Relaxed structures from a DFT study of InMe3 adsorbed on bare diamond(100), with symmetric dimers (2×1)

They can include metastable forms and reference structures, such as a clean host or a free molecule. Learned potentials proposed many of the starting structures, and made any amorphous part.

A slab (C131H25In), relaxed in r2SCAN+rVV10 with the first 64 atoms held:
157
Lattice="10.0616 0 0 0 10.0616 0 0 0 28" pbc="T T F"
H 0.001 0.067 5
H 2.516 0.067 5
H 5.032 0.066 5
H 7.547 0.067 5
H 0.001 2.549 5.038
H 2.516 2.549 5.038
H 5.032 2.549 5.038
H 7.547 2.549 5.038
H 0 5.096 5.001
H 2.516 5.096 5.001
H 5.031 5.096 5.001
H 7.546 5.096 5.001
H 0 7.579 5.038
H 2.516 7.579 5.038
H 5.031 7.579 5.038
H 7.546 7.579 5.038
C 0.001 0.481 6.013
C 2.516 0.481 6.013
C 5.032 0.481 6.013
C 7.547 0.481 6.013
C 0.001 2.103 6.038
C 2.516 2.103 6.038
C 5.032 2.103 6.038
C 7.547 2.103 6.038
C 0.001 5.511 6.014
C 2.516 5.511 6.014
C 5.031 5.511 6.014
C 7.547 5.511 6.014
C 0 7.133 6.038
C 2.516 7.133 6.038
C 5.031 7.133 6.038
C 7.547 7.133 6.038
C 1.258 0.115 6.818
C 3.774 0.115 6.818
C 6.289 0.115 6.818
C 8.805 0.115 6.818
C 1.258 5.146 6.818
C 3.774 5.146 6.818
C 6.289 5.146 6.818
C 8.804 5.146 6.818
C 1.258 2.451 6.853
C 3.774 2.451 6.853
C 6.289 2.451 6.853
C 8.805 2.451 6.853
C 1.258 7.481 6.852
C 3.774 7.481 6.853
C 6.289 7.481 6.853
C 8.804 7.481 6.853
C 1.258 3.819 7.641
C 3.774 3.819 7.641
C 6.289 3.819 7.641
C 8.804 3.819 7.641
C 1.258 8.85 7.641
C 3.774 8.85 7.641
C 6.289 8.85 7.641
C 8.804 8.85 7.641
C 1.258 1.255 7.83
C 3.774 1.255 7.829
C 6.289 1.255 7.83
C 8.805 1.255 7.829
C 1.258 6.286 7.829
C 3.774 6.286 7.83
C 6.289 6.286 7.83
C 8.804 6.286 7.83
C 0 3.821 8.564
C 2.516 3.822 8.561
C 5.032 3.821 8.564
C 7.547 3.821 8.564
C 0.004 8.849 8.57
C 2.516 8.85 8.565
C 5.028 8.85 8.57
C 7.547 8.851 8.564
C 0.001 1.256 8.681
C 2.516 1.257 8.68
C 5.031 1.256 8.681
C 7.547 1.257 8.681
C 0.003 6.291 8.684
C 2.516 6.29 8.679
C 5.029 6.291 8.684
C 7.547 6.288 8.68
C 0.001 2.563 9.438
C 2.516 2.567 9.434
C 5.031 2.563 9.438
C 7.547 2.564 9.438
C 2.516 7.594 9.44
C 7.547 7.595 9.435
C 0.012 7.595 9.452
C 5.02 7.595 9.452
C 0.003 0.013 9.602
C 2.516 0.014 9.598
C 5.029 0.013 9.602
C 7.547 0.014 9.601
C 0 5.044 9.595
C 2.516 5.043 9.59
C 5.032 5.044 9.595
C 7.547 5.044 9.597
C 1.262 2.574 10.271
C 3.77 2.574 10.271
C 6.289 2.565 10.274
C 8.805 2.565 10.274
C 1.286 7.595 10.3
C 3.746 7.595 10.3
C 6.288 7.597 10.273
C 8.805 7.597 10.273
C 1.263 0.008 10.541
C 3.769 0.008 10.541
C 6.288 0.012 10.544
C 8.806 0.012 10.544
C 1.257 5.048 10.528
C 3.775 5.048 10.528
C 6.29 5.045 10.538
C 8.804 5.045 10.538
C 1.26 1.375 11.33
C 3.772 1.375 11.33
C 6.287 1.377 11.329
C 8.806 1.377 11.329
C 1.258 3.714 11.342
C 3.774 3.714 11.342
C 1.281 6.406 11.315
C 3.751 6.406 11.315
C 6.288 6.406 11.321
C 8.805 6.406 11.321
C 6.29 3.71 11.351
C 8.803 3.71 11.351
C 1.28 8.727 11.353
C 3.752 8.727 11.353
C 6.286 8.736 11.351
C 8.807 8.736 11.35
C 7.547 1.85 12.011
C 0.003 1.852 12.013
C 2.516 1.872 11.981
C 5.029 1.852 12.013
C 0.001 3.227 12.015
C 5.031 3.227 12.015
C 7.547 3.225 12.025
C 0.009 6.875 11.986
C 5.023 6.875 11.986
C 7.547 6.877 12.008
C 0.008 8.252 12.016
C 5.023 8.252 12.016
C 7.547 8.252 12.023
C 2.516 3.261 12.059
C 2.516 6.715 12.163
C 2.516 8.356 12.203
C 2.515 8.951 13.599
H 2.517 10.045 13.579
In 2.515 5.463 14.025
H 1.625 8.634 14.146
H 3.405 8.632 14.147
H 5.257 5.194 14.194
H 9.833 5.204 14.191
C 0.582 5.04 14.902
C 4.446 5.04 14.906
H 0.546 4.008 15.251
H 4.477 4.011 15.265
H 0.427 5.703 15.755
H 4.603 5.711 15.754

A slab (C131H25In), relaxed in r2SCAN+rVV10 with the first 64 atoms held:
157
Lattice="10.0616 0 0 0 10.0616 0 0 0 28" pbc="T T F"
H 0.001 0.067 5
H 2.516 0.067 5
H 5.032 0.066 5
H 7.547 0.067 5
H 0.001 2.549 5.038
H 2.516 2.549 5.038
H 5.032 2.549 5.038
H 7.547 2.549 5.038
H 0 5.096 5.001
H 2.516 5.096 5.001
H 5.031 5.096 5.001
H 7.546 5.096 5.001
H 0 7.579 5.038
H 2.516 7.579 5.038
H 5.031 7.579 5.038
H 7.546 7.579 5.038
C 0.001 0.481 6.013
C 2.516 0.481 6.013
C 5.032 0.481 6.013
C 7.547 0.481 6.013
C 0.001 2.103 6.038
C 2.516 2.103 6.038
C 5.032 2.103 6.038
C 7.547 2.103 6.038
C 0.001 5.511 6.014
C 2.516 5.511 6.014
C 5.031 5.511 6.014
C 7.547 5.511 6.014
C 0 7.133 6.038
C 2.516 7.133 6.038
C 5.031 7.133 6.038
C 7.547 7.133 6.038
C 1.258 0.115 6.818
C 3.774 0.115 6.818
C 6.289 0.115 6.818
C 8.805 0.115 6.818
C 1.258 5.146 6.818
C 3.774 5.146 6.818
C 6.289 5.146 6.818
C 8.804 5.146 6.818
C 1.258 2.451 6.853
C 3.774 2.451 6.853
C 6.289 2.451 6.853
C 8.805 2.451 6.853
C 1.258 7.481 6.852
C 3.774 7.481 6.853
C 6.289 7.481 6.853
C 8.804 7.481 6.853
C 1.258 3.819 7.641
C 3.774 3.819 7.641
C 6.289 3.819 7.641
C 8.804 3.819 7.641
C 1.258 8.85 7.641
C 3.774 8.85 7.641
C 6.289 8.85 7.641
C 8.804 8.85 7.641
C 1.258 1.255 7.83
C 3.774 1.255 7.829
C 6.289 1.255 7.83
C 8.805 1.255 7.829
C 1.258 6.286 7.829
C 3.774 6.286 7.83
C 6.289 6.286 7.83
C 8.804 6.286 7.83
C 2.516 3.821 8.563
C 5.035 3.818 8.569
C 7.547 3.818 8.564
C 10.059 3.818 8.569
C 0 8.853 8.565
C 2.516 8.852 8.565
C 5.032 8.853 8.566
C 7.547 8.852 8.564
C 2.516 1.257 8.68
C 5.034 1.259 8.685
C 7.547 1.259 8.681
C 10.06 1.259 8.685
C 0.001 6.288 8.68
C 2.516 6.288 8.68
C 5.031 6.288 8.68
C 7.547 6.287 8.677
C 2.516 2.564 9.435
C 7.547 2.563 9.44
C 0 7.597 9.438
C 2.516 7.596 9.438
C 5.032 7.597 9.438
C 7.547 7.593 9.435
C 5.043 2.561 9.452
C 10.051 2.561 9.452
C 2.516 0.014 9.601
C 5.033 0.015 9.602
C 7.547 0.014 9.598
C 10.06 0.015 9.602
C 0 5.045 9.595
C 2.516 5.045 9.597
C 5.032 5.045 9.596
C 7.547 5.045 9.591
C 1.257 2.566 10.273
C 3.775 2.566 10.273
C 6.317 2.565 10.3
C 8.777 2.565 10.3
C 1.258 7.599 10.274
C 3.774 7.599 10.274
C 6.292 7.59 10.271
C 8.801 7.59 10.271
C 1.257 0.015 10.544
C 3.775 0.015 10.544
C 6.294 0.019 10.542
C 8.8 0.019 10.542
C 1.259 5.044 10.538
C 3.773 5.044 10.538
C 6.288 5.041 10.528
C 8.806 5.041 10.528
C 1.256 1.38 11.326
C 3.776 1.38 11.326
C 6.311 1.391 11.33
C 8.783 1.391 11.33
C 1.257 3.71 11.346
C 3.775 3.71 11.346
C 6.311 3.711 11.339
C 8.782 3.711 11.339
C 1.259 6.406 11.325
C 3.772 6.406 11.326
C 6.289 6.402 11.318
C 8.805 6.402 11.318
C 1.256 8.739 11.354
C 3.775 8.739 11.354
C 6.291 8.74 11.355
C 8.802 8.74 11.355
C 2.516 1.852 12.009
C 5.039 1.854 12.001
C 10.054 1.854 12.001
C 2.516 3.228 12.024
C 5.04 3.231 12.002
C 10.054 3.231 12.002
C 7.547 6.843 12.043
C 0 6.877 11.999
C 2.516 6.879 12.01
C 5.032 6.877 11.999
C 7.547 8.234 11.997
C 2.516 8.254 12.026
C 5.034 8.252 12.028
C 10.059 8.252 12.028
C 7.547 1.75 12.189
C 7.547 3.39 12.18
H 7.548 0.043 13.549
C 7.547 1.137 13.577
In 7.547 4.63 14.047
H 6.656 1.45 14.127
H 8.436 1.453 14.128
H 0.218 4.984 14.183
H 4.813 4.975 14.182
C 9.482 5.048 14.922
C 5.613 5.056 14.918
H 5.604 6.06 15.344
H 9.488 6.043 15.367
H 5.417 4.336 15.715
H 9.682 4.312 15.704

A slab (C131H25In), relaxed in r2SCAN+rVV10 with the first 64 atoms held:
157
Lattice="10.0616 0 0 0 10.0616 0 0 0 28" pbc="T T F"
H 0.001 0.067 5
H 2.516 0.067 5
H 5.032 0.066 5
H 7.547 0.067 5
H 0.001 2.549 5.038
H 2.516 2.549 5.038
H 5.032 2.549 5.038
H 7.547 2.549 5.038
H 0 5.096 5.001
H 2.516 5.096 5.001
H 5.031 5.096 5.001
H 7.546 5.096 5.001
H 0 7.579 5.038
H 2.516 7.579 5.038
H 5.031 7.579 5.038
H 7.546 7.579 5.038
C 0.001 0.481 6.013
C 2.516 0.481 6.013
C 5.032 0.481 6.013
C 7.547 0.481 6.013
C 0.001 2.103 6.038
C 2.516 2.103 6.038
C 5.032 2.103 6.038
C 7.547 2.103 6.038
C 0.001 5.511 6.014
C 2.516 5.511 6.014
C 5.031 5.511 6.014
C 7.547 5.511 6.014
C 0 7.133 6.038
C 2.516 7.133 6.038
C 5.031 7.133 6.038
C 7.547 7.133 6.038
C 1.258 0.115 6.818
C 3.774 0.115 6.818
C 6.289 0.115 6.818
C 8.805 0.115 6.818
C 1.258 5.146 6.818
C 3.774 5.146 6.818
C 6.289 5.146 6.818
C 8.804 5.146 6.818
C 1.258 2.451 6.853
C 3.774 2.451 6.853
C 6.289 2.451 6.853
C 8.805 2.451 6.853
C 1.258 7.481 6.852
C 3.774 7.481 6.853
C 6.289 7.481 6.853
C 8.804 7.481 6.853
C 1.258 3.819 7.641
C 3.774 3.819 7.641
C 6.289 3.819 7.641
C 8.804 3.819 7.641
C 1.258 8.85 7.641
C 3.774 8.85 7.641
C 6.289 8.85 7.641
C 8.804 8.85 7.641
C 1.258 1.255 7.83
C 3.774 1.255 7.829
C 6.289 1.255 7.83
C 8.805 1.255 7.829
C 1.258 6.286 7.829
C 3.774 6.286 7.83
C 6.289 6.286 7.83
C 8.804 6.286 7.83
C 0.001 3.821 8.564
C 2.516 3.821 8.564
C 5.031 3.821 8.564
C 7.547 3.822 8.561
C 5.035 8.85 8.57
C 7.547 8.85 8.565
C 10.059 8.849 8.57
C 2.516 8.851 8.564
C 0 1.256 8.681
C 2.516 1.257 8.681
C 5.032 1.256 8.681
C 7.547 1.257 8.68
C 2.516 6.288 8.679
C 5.034 6.291 8.684
C 7.547 6.29 8.68
C 10.06 6.291 8.684
C 0 2.563 9.438
C 2.516 2.564 9.438
C 5.032 2.563 9.438
C 7.547 2.567 9.434
C 2.516 7.595 9.435
C 7.547 7.594 9.44
C 5.043 7.595 9.452
C 10.051 7.595 9.452
C 2.516 0.014 9.601
C 5.033 0.013 9.602
C 7.547 0.014 9.598
C 10.06 0.013 9.602
C 0.001 5.044 9.595
C 2.516 5.044 9.597
C 5.031 5.044 9.595
C 7.547 5.043 9.591
C 1.258 2.565 10.274
C 3.774 2.565 10.274
C 6.292 2.574 10.271
C 8.801 2.574 10.271
C 1.257 7.597 10.273
C 3.774 7.597 10.273
C 6.317 7.595 10.3
C 8.777 7.595 10.3
C 1.257 0.012 10.544
C 3.775 0.012 10.544
C 6.294 0.008 10.541
C 8.8 0.008 10.541
C 1.259 5.045 10.538
C 3.773 5.045 10.538
C 6.288 5.048 10.529
C 8.805 5.048 10.529
C 1.257 1.377 11.329
C 3.775 1.377 11.329
C 6.291 1.375 11.33
C 8.802 1.375 11.33
C 6.288 3.714 11.342
C 8.805 3.714 11.342
C 1.257 6.406 11.321
C 3.775 6.406 11.321
C 6.311 6.406 11.315
C 8.782 6.406 11.315
C 1.259 3.71 11.351
C 3.772 3.71 11.351
C 1.256 8.736 11.35
C 3.776 8.736 11.35
C 6.311 8.727 11.353
C 8.783 8.727 11.353
C 2.516 1.85 12.011
C 5.034 1.852 12.013
C 7.547 1.871 11.981
C 10.06 1.852 12.013
C 0 3.227 12.015
C 2.516 3.225 12.025
C 5.032 3.227 12.015
C 2.516 6.877 12.008
C 5.04 6.875 11.986
C 10.054 6.875 11.986
C 2.516 8.252 12.023
C 5.039 8.252 12.016
C 10.054 8.251 12.016
C 7.547 3.261 12.059
C 7.547 6.715 12.163
C 7.547 8.355 12.203
C 7.547 8.95 13.6
H 7.547 10.044 13.58
In 7.546 5.464 14.026
H 6.656 8.632 14.147
H 8.437 8.631 14.147
H 0.229 5.217 14.211
H 4.801 5.215 14.208
C 5.617 5.03 14.907
C 9.474 5.027 14.908
H 5.581 3.988 15.228
H 9.51 3.985 15.225
H 5.473 5.67 15.78
H 9.616 5.663 15.785

A slab (C131H25In), relaxed in r2SCAN+rVV10 with the first 64 atoms held:
157
Lattice="10.0616 0 0 0 10.0616 0 0 0 28" pbc="T T F"
H 0.001 0.067 5
H 2.516 0.067 5
H 5.032 0.066 5
H 7.547 0.067 5
H 0.001 2.549 5.038
H 2.516 2.549 5.038
H 5.032 2.549 5.038
H 7.547 2.549 5.038
H 0 5.096 5.001
H 2.516 5.096 5.001
H 5.031 5.096 5.001
H 7.546 5.096 5.001
H 0 7.579 5.038
H 2.516 7.579 5.038
H 5.031 7.579 5.038
H 7.546 7.579 5.038
C 0.001 0.481 6.013
C 2.516 0.481 6.013
C 5.032 0.481 6.013
C 7.547 0.481 6.013
C 0.001 2.103 6.038
C 2.516 2.103 6.038
C 5.032 2.103 6.038
C 7.547 2.103 6.038
C 0.001 5.511 6.014
C 2.516 5.511 6.014
C 5.031 5.511 6.014
C 7.547 5.511 6.014
C 0 7.133 6.038
C 2.516 7.133 6.038
C 5.031 7.133 6.038
C 7.547 7.133 6.038
C 1.258 0.115 6.818
C 3.774 0.115 6.818
C 6.289 0.115 6.818
C 8.805 0.115 6.818
C 1.258 5.146 6.818
C 3.774 5.146 6.818
C 6.289 5.146 6.818
C 8.804 5.146 6.818
C 1.258 2.451 6.853
C 3.774 2.451 6.853
C 6.289 2.451 6.853
C 8.805 2.451 6.853
C 1.258 7.481 6.852
C 3.774 7.481 6.853
C 6.289 7.481 6.853
C 8.804 7.481 6.853
C 1.258 3.819 7.641
C 3.774 3.819 7.641
C 6.289 3.819 7.641
C 8.804 3.819 7.641
C 1.258 8.85 7.641
C 3.774 8.85 7.641
C 6.289 8.85 7.641
C 8.804 8.85 7.641
C 1.258 1.255 7.83
C 3.774 1.255 7.829
C 6.289 1.255 7.83
C 8.805 1.255 7.829
C 1.258 6.286 7.829
C 3.774 6.286 7.83
C 6.289 6.286 7.83
C 8.804 6.286 7.83
C 0.004 3.819 8.57
C 2.516 3.819 8.565
C 5.028 3.819 8.57
C 7.547 3.821 8.564
C 0 8.851 8.563
C 2.516 8.853 8.561
C 5.032 8.852 8.564
C 7.547 8.852 8.564
C 0.003 1.26 8.684
C 2.516 1.259 8.679
C 5.029 1.26 8.684
C 7.547 1.258 8.679
C 0.001 6.287 8.681
C 2.516 6.288 8.68
C 5.031 6.287 8.682
C 7.547 6.288 8.681
C 2.516 2.563 9.44
C 7.547 2.564 9.435
C 0.001 7.594 9.438
C 2.516 7.598 9.434
C 5.031 7.594 9.438
C 7.547 7.595 9.438
C 0.012 2.564 9.452
C 5.02 2.564 9.452
C 0 0.013 9.595
C 2.516 0.013 9.591
C 5.032 0.013 9.595
C 7.547 0.013 9.597
C 0.003 5.044 9.601
C 2.516 5.045 9.598
C 5.029 5.044 9.602
C 7.547 5.045 9.601
C 1.286 2.564 10.3
C 3.746 2.565 10.3
C 6.288 2.567 10.273
C 8.805 2.567 10.273
C 1.262 7.605 10.271
C 3.77 7.605 10.271
C 6.289 7.596 10.274
C 8.805 7.596 10.274
C 1.257 0.017 10.528
C 3.775 0.017 10.528
C 6.29 0.014 10.538
C 8.804 0.014 10.538
C 1.263 5.039 10.541
C 3.769 5.039 10.541
C 6.288 5.043 10.544
C 8.806 5.043 10.544
C 1.281 1.375 11.315
C 3.751 1.376 11.315
C 6.288 1.376 11.321
C 8.805 1.376 11.321
C 1.26 6.406 11.33
C 3.771 6.406 11.33
C 6.287 6.408 11.329
C 8.806 6.408 11.329
C 1.258 8.745 11.342
C 3.774 8.745 11.342
C 1.28 3.696 11.353
C 3.752 3.696 11.353
C 6.286 3.705 11.35
C 8.807 3.705 11.35
C 6.29 8.741 11.351
C 8.803 8.741 11.351
C 0.009 1.844 11.986
C 5.023 1.844 11.986
C 7.547 1.846 12.009
C 0.009 3.221 12.016
C 5.023 3.221 12.016
C 7.547 3.222 12.023
C 0.003 6.883 12.013
C 2.516 6.902 11.981
C 5.029 6.883 12.013
C 7.547 6.881 12.01
C 0.001 8.258 12.015
C 5.031 8.258 12.015
C 7.547 8.256 12.025
C 2.516 8.292 12.059
C 2.516 1.685 12.163
C 2.516 3.325 12.203
C 2.516 3.919 13.599
H 2.516 5.014 13.579
In 2.516 0.435 14.027
H 1.625 3.602 14.146
H 3.406 3.601 14.146
H 5.258 0.156 14.191
H 9.837 0.152 14.19
C 0.584 0.01 14.906
C 4.448 0.014 14.906
H 0.558 9.047 15.277
H 4.476 9.051 15.278
H 0.421 0.69 15.745
H 4.61 0.694 15.745

A slab (C131H25In), relaxed in r2SCAN+rVV10 with the first 64 atoms held:
157
Lattice="10.0616 0 0 0 10.0616 0 0 0 28" pbc="T T F"
H 0.001 0.067 5
H 2.516 0.067 5
H 5.032 0.066 5
H 7.547 0.067 5
H 0.001 2.549 5.038
H 2.516 2.549 5.038
H 5.032 2.549 5.038
H 7.547 2.549 5.038
H 0 5.096 5.001
H 2.516 5.096 5.001
H 5.031 5.096 5.001
H 7.546 5.096 5.001
H 0 7.579 5.038
H 2.516 7.579 5.038
H 5.031 7.579 5.038
H 7.546 7.579 5.038
C 0.001 0.481 6.013
C 2.516 0.481 6.013
C 5.032 0.481 6.013
C 7.547 0.481 6.013
C 0.001 2.103 6.038
C 2.516 2.103 6.038
C 5.032 2.103 6.038
C 7.547 2.103 6.038
C 0.001 5.511 6.014
C 2.516 5.511 6.014
C 5.031 5.511 6.014
C 7.547 5.511 6.014
C 0 7.133 6.038
C 2.516 7.133 6.038
C 5.031 7.133 6.038
C 7.547 7.133 6.038
C 1.258 0.115 6.818
C 3.774 0.115 6.818
C 6.289 0.115 6.818
C 8.805 0.115 6.818
C 1.258 5.146 6.818
C 3.774 5.146 6.818
C 6.289 5.146 6.818
C 8.804 5.146 6.818
C 1.258 2.451 6.853
C 3.774 2.451 6.853
C 6.289 2.451 6.853
C 8.805 2.451 6.853
C 1.258 7.481 6.852
C 3.774 7.481 6.853
C 6.289 7.481 6.853
C 8.804 7.481 6.853
C 1.258 3.819 7.641
C 3.774 3.819 7.641
C 6.289 3.819 7.641
C 8.804 3.819 7.641
C 1.258 8.85 7.641
C 3.774 8.85 7.641
C 6.289 8.85 7.641
C 8.804 8.85 7.641
C 1.258 1.255 7.83
C 3.774 1.255 7.829
C 6.289 1.255 7.83
C 8.805 1.255 7.829
C 1.258 6.286 7.829
C 3.774 6.286 7.83
C 6.289 6.286 7.83
C 8.804 6.286 7.83
C 0.004 3.814 8.569
C 2.513 3.814 8.569
C 5.028 3.82 8.568
C 7.55 3.82 8.568
C 0.001 8.851 8.563
C 2.515 8.852 8.563
C 5.031 8.854 8.564
C 7.547 8.854 8.564
C 0.002 1.258 8.683
C 2.515 1.258 8.683
C 5.028 1.262 8.685
C 7.55 1.262 8.684
C -0.001 6.287 8.675
C 2.517 6.287 8.675
C 5.031 6.289 8.68
C 7.547 6.289 8.68
C 7.56 2.568 9.45
C 0 7.594 9.434
C 2.516 7.594 9.433
C 5.031 7.598 9.437
C 7.547 7.598 9.437
C 0.011 2.554 9.453
C 2.505 2.554 9.454
C 5.019 2.568 9.45
C 0.002 0.013 9.597
C 2.514 0.013 9.597
C 5.03 0.016 9.599
C 7.548 0.016 9.598
C 0 5.044 9.586
C 2.516 5.044 9.586
C 5.03 5.046 9.597
C 7.548 5.046 9.597
C 1.258 2.543 10.317
C 3.741 2.571 10.304
C 6.289 2.572 10.269
C 8.837 2.571 10.303
C 1.258 7.586 10.265
C 3.772 7.595 10.271
C 6.289 7.6 10.273
C 8.806 7.595 10.271
C 1.259 0.015 10.542
C 3.769 0.021 10.537
C 6.289 0.018 10.54
C 8.809 0.021 10.536
C 1.258 5.031 10.505
C 3.773 5.045 10.534
C 6.289 5.047 10.536
C 8.806 5.045 10.534
C 3.753 1.396 11.314
C 6.289 1.386 11.316
C 8.825 1.397 11.31
C 1.258 3.686 11.284
C 6.289 3.715 11.341
C 1.258 6.394 11.309
C 3.775 6.404 11.318
C 6.289 6.407 11.325
C 8.804 6.404 11.319
C 1.258 8.734 11.349
C 1.258 1.376 11.354
C 3.746 3.724 11.362
C 8.832 3.724 11.363
C 3.771 8.742 11.352
C 6.289 8.743 11.353
C 8.807 8.742 11.353
C 5.027 1.86 11.987
C 7.552 1.859 11.988
C 5.024 3.237 12.008
C 7.555 3.236 12.008
C 0.001 6.858 12.013
C 2.516 6.858 12.012
C 5.03 6.879 12.004
C 7.548 6.879 12.004
C 0.004 8.239 12.008
C 2.513 8.239 12.009
C 5.029 8.255 12.025
C 7.549 8.255 12.025
C 2.523 1.74 12.184
C 10.053 1.733 12.183
C 0.029 3.378 12.159
C 2.487 3.381 12.157
H 0.227 0.082 13.619
H 2.521 0.054 13.588
C 2.722 1.128 13.571
C 9.859 1.083 13.559
H 8.79 0.997 13.763
In 1.261 4.289 13.826
H 3.763 1.274 13.865
H 2.112 1.589 14.344
H 0.211 1.672 14.377
C 1.258 5.395 15.668
H 0.365 6.017 15.705
H 2.149 6.02 15.707
H 1.259 4.705 16.512

A slab (C131H25In), relaxed in r2SCAN+rVV10 with the first 64 atoms held:
157
Lattice="10.0616 0 0 0 10.0616 0 0 0 28" pbc="T T F"
H 0.001 0.067 5
H 2.516 0.067 5
H 5.032 0.066 5
H 7.547 0.067 5
H 0.001 2.549 5.038
H 2.516 2.549 5.038
H 5.032 2.549 5.038
H 7.547 2.549 5.038
H 0 5.096 5.001
H 2.516 5.096 5.001
H 5.031 5.096 5.001
H 7.546 5.096 5.001
H 0 7.579 5.038
H 2.516 7.579 5.038
H 5.031 7.579 5.038
H 7.546 7.579 5.038
C 0.001 0.481 6.013
C 2.516 0.481 6.013
C 5.032 0.481 6.013
C 7.547 0.481 6.013
C 0.001 2.103 6.038
C 2.516 2.103 6.038
C 5.032 2.103 6.038
C 7.547 2.103 6.038
C 0.001 5.511 6.014
C 2.516 5.511 6.014
C 5.031 5.511 6.014
C 7.547 5.511 6.014
C 0 7.133 6.038
C 2.516 7.133 6.038
C 5.031 7.133 6.038
C 7.547 7.133 6.038
C 1.258 0.115 6.818
C 3.774 0.115 6.818
C 6.289 0.115 6.818
C 8.805 0.115 6.818
C 1.258 5.146 6.818
C 3.774 5.146 6.818
C 6.289 5.146 6.818
C 8.804 5.146 6.818
C 1.258 2.451 6.853
C 3.774 2.451 6.853
C 6.289 2.451 6.853
C 8.805 2.451 6.853
C 1.258 7.481 6.852
C 3.774 7.481 6.853
C 6.289 7.481 6.853
C 8.804 7.481 6.853
C 1.258 3.819 7.641
C 3.774 3.819 7.641
C 6.289 3.819 7.641
C 8.804 3.819 7.641
C 1.258 8.85 7.641
C 3.774 8.85 7.641
C 6.289 8.85 7.641
C 8.804 8.85 7.641
C 1.258 1.255 7.83
C 3.774 1.255 7.829
C 6.289 1.255 7.83
C 8.805 1.255 7.829
C 1.258 6.286 7.829
C 3.774 6.286 7.83
C 6.289 6.286 7.83
C 8.804 6.286 7.83
C 0 3.821 8.564
C 2.516 3.822 8.561
C 5.032 3.821 8.564
C 7.547 3.821 8.564
C 0.004 8.849 8.57
C 2.516 8.85 8.565
C 5.028 8.849 8.57
C 7.547 8.851 8.564
C 0.001 1.256 8.681
C 2.516 1.257 8.68
C 5.031 1.256 8.681
C 7.547 1.257 8.681
C 0.003 6.291 8.684
C 2.516 6.29 8.679
C 5.029 6.291 8.684
C 7.546 6.288 8.68
C 0.001 2.563 9.438
C 2.516 2.567 9.434
C 5.031 2.563 9.438
C 7.547 2.564 9.438
C 2.516 7.594 9.44
C 7.547 7.595 9.435
C 0.012 7.595 9.452
C 5.02 7.595 9.452
C 0.003 0.013 9.602
C 2.516 0.014 9.598
C 5.029 0.013 9.602
C 7.547 0.014 9.601
C 0 5.044 9.595
C 2.516 5.044 9.591
C 5.032 5.044 9.595
C 7.547 5.044 9.597
C 1.262 2.574 10.271
C 3.77 2.574 10.271
C 6.289 2.565 10.274
C 8.805 2.565 10.274
C 1.286 7.596 10.3
C 3.746 7.595 10.3
C 6.288 7.597 10.273
C 8.805 7.597 10.273
C 1.263 0.008 10.541
C 3.769 0.008 10.541
C 6.288 0.012 10.544
C 8.806 0.012 10.544
C 1.257 5.048 10.528
C 3.775 5.048 10.528
C 6.29 5.045 10.538
C 8.804 5.045 10.538
C 1.26 1.375 11.33
C 3.771 1.375 11.33
C 6.287 1.377 11.329
C 8.806 1.377 11.329
C 1.258 3.714 11.342
C 3.774 3.714 11.342
C 1.281 6.407 11.315
C 3.751 6.406 11.315
C 6.288 6.406 11.321
C 8.805 6.407 11.321
C 6.29 3.711 11.351
C 8.803 3.71 11.351
C 1.28 8.727 11.353
C 3.752 8.727 11.353
C 6.286 8.736 11.351
C 8.807 8.736 11.351
C 7.547 1.85 12.01
C 0.003 1.852 12.013
C 2.516 1.871 11.981
C 5.029 1.852 12.013
C 0.001 3.227 12.015
C 5.031 3.227 12.015
C 7.547 3.225 12.025
C 0.009 6.875 11.986
C 5.023 6.875 11.986
C 7.547 6.877 12.009
C 0.008 8.252 12.015
C 5.023 8.252 12.016
C 7.547 8.252 12.024
C 2.516 3.261 12.058
C 2.516 6.716 12.163
C 2.516 8.356 12.203
C 2.518 8.952 13.599
H 2.518 10.047 13.577
In 2.52 5.467 14.027
H 1.629 8.635 14.148
H 3.409 8.636 14.145
H 5.262 5.189 14.194
H 9.84 5.185 14.194
C 0.589 5.044 14.909
C 4.451 5.043 14.907
H 0.564 4.021 15.281
H 4.479 4.016 15.273
H 0.428 5.726 15.747
H 4.613 5.718 15.751
